Simulation summary

Crystal & Symmetry & Case & Theory & Remark & 295 K resistivity of a square nanowire, 5 nm × 5 nm cross-section [μΩ cm] & 295 K resistivity of a square nanowire, 10 nm × 10 nm cross-section [μΩ cm] & 295 K resistivity of a square nanowire, 20 nm × 20 nm cross-section [μΩ cm] \\
\hline
WNi4 & I4/m & (101) top surface, current along [11-1], single crystal with fully diffuse surfaces & r²SCAN + a Boltzmann size-effect model & not checked against measurements; its bulk resistivity comes from a calculation that missed its lab check & 59.7 & 44.7 & 37.2 \\